First-principles data

Crystal, Symmetry, Functional, Net moment [μB/atom]
CsK3Sn4, Cmcm, r²SCAN, 0.00